Q: What does HSEsol give for the strontium hafnium titanium oxide Sr3HfTi2O9 in P4/mmm (+2% biaxial strain parallel to (001), zero out-of-plane strain)?
A: The calculated band gap is 3.03 eV.

Task: estimate the HSEsol result for a sheet of W2MoS6.
Answer: calculated smallest direct gap 2.421 eV

Q: What does DFT-PBEsol give for the scandium indium gallium nitride Sc2InGa2N5 in R3m?
A: The hole mass (harmonic mean over directions) is 0.650 m_e.

Task: estimate the MACE-MPA-0 (machine-learned potential) result for the yttrium palladium aluminum oxide YPdAlO4 in I4mm.
Answer: elastic constant C11 285.6 GPa, elastic constant C12 137.0 GPa, elastic constant C13 8.15 GPa, elastic constant C33 22.58 GPa and elastic constant C44 -5.05 GPa

Q: What does PET-OMAD-S (machine-learned potential) give for cubic perovskite SrNbO3 in Pm-3m (ε_[110] = -1.5%, uniaxial) (remark: without LO-TO splitting)?
A: The top optical phonon is 628 cm⁻¹.

Q: What does vdW-DF2 give for the strontium hafnium ruthenium oxide Sr2HfRuO6 in C2/m?
A: The density of states within about 0.2 eV of the Fermi level is 0.331 states/eV per atom, the spin polarisation near the Fermi level is -99.62 % and the largest spin moment on one atom is 1.358 μB.

Q: What does PET-OMat-S (machine-learned potential) give for CeCo2Ga2 in I4/mmm (remark: without LO-TO splitting)?
A: The top optical phonon is 277 cm⁻¹.

Task: estimate the DFT-PBE result for ordered Si0.5Sn0.5 in Pmma (remark: without LO-TO splitting).
Answer: top optical phonon 382 cm⁻¹

Task: estimate the DFT-PBEsol result for the magnesium calcium oxide MgCaO2 in R-3m (-1% (11-20) biaxial strain).
Answer: lattice constant c 15.47 Å, density 3.549 g/cm³, mean distance to the nearest neighbour 2.193 Å, shortest distance from O to its first shell of neighbours 2.153 Å, longest distance from O to its first shell of neighbours 2.319 Å and strain normal to the (11-20) plane 0.639 %

Task: estimate the DFT-PBEsol result for the lead tin selenide Pb4SnSe5 in I4/mmm (-1.5% (001) biaxial strain).
Answer: volume 27.2 Å³ per atom

Task: estimate the DFT-PBE result for CsLuS2O8 in C2/m.
Answer: mean electron mass 0.55 electron masses

Q: What does WC give for the lead zirconium titanium oxide Pb2ZrTiO6 in Pmm2 (remark: doubtful)?
A: The hole mass (harmonic mean over directions) is 0.511 m_e.

Task: estimate the PBE+D3(BJ) result for the tungsten sulfide WS2 in P63/mmc.
Answer: static permittivity 11.6

Task: estimate the PET-MAD-S 1.6+D3(BJ) (machine-learned potential) result for Al4TeSe2S in R3m.
Answer: shear modulus (Hill average) 17.79 GPa, Young's modulus (Hill average) 44.31 GPa, elastic constant C11 92.62 GPa, elastic constant C12 24.20 GPa, elastic constant C13 10.02 GPa and elastic constant C33 30.20 GPa

Q: What does DFT-PBE give for the Mn-Ir compound Mn3Ir in P63/mmc (ε_[1-100] = -0.75%, uniaxial)?
A: The mean transverse strain is 0.214 %.

Task: estimate the MACE-MPA-0 (machine-learned potential) result for HfSnSi2O8 in Immm.
Answer: shear modulus (Hill average) 128.1 GPa and Young's modulus (Hill average) 323.1 GPa